DFT results

the first intermediate in the aqueous cleavage of the Ge-O bond of Ge(OH)2F-OGe(OH)3 (a cluster model of GeO2) by H3PO4, 3 further explicit waters, etchant at 1 mol/L, associative path; at this point: adduct by B3LYP-D4/C-PCM => Ge-O bond distance (bond to the leaving group) 1.793 Å
first transition state in the aqueous cleavage of the Ge-O bond of GeCl2(OH)-OGeH3 (a cluster model of GeO2) by H2O2 (keeping its O-O bond), 3 further explicit waters, etchant at 1 mol/L, associative path; at this point: Ge-O forms and H transfer by B3LYP-D4/C-PCM => Ge-O bond distance (bond to the leaving group) 1.786 Å, unsigned wavenumber of the imaginary mode 397 cm-1, d(Ge–O) of the forming bond 2.096 Å, angle between the forming bond and the leaving-group bond 84 deg
the second transition state in the aqueous cleavage of the Ge-O bond of Ge(OH)3-OGe(OH)3 (a cluster model of GeO2) by acid hydrolysis with H3O⁺, 3 further explicit waters, etchant at 1 mol/L, associative path; at this point: H transfer by B3LYP-D4/C-PCM => Ge-O bond distance (bond to the leaving group) 1.900 Å, unsigned wavenumber of the imaginary mode 427 cm-1
second saddle point along the reaction path for Ge–O bond rupture by H₃PO₄ in water-solvated Ge(OH)F₂-OGe(OH)₃ (cluster model for GeO₂), 3 further explicit waters, etchant at 1 mol/L, associative path; at this point: Ge-O forms by B3LYP-D4/C-PCM => Ge-O bond distance (bond to the leaving group) 1.808 Å, unsigned wavenumber of the imaginary mode 66 cm-1, d(Ge–O) of the forming bond 2.841 Å, angle between the forming bond and the leaving-group bond 75 deg